Simulation summary

Compound; Space group; Theory; Calculated E_gap [eV]
Ca2Pd3As (calcium palladium arsenide); #166; DFT-HSE06; 0.0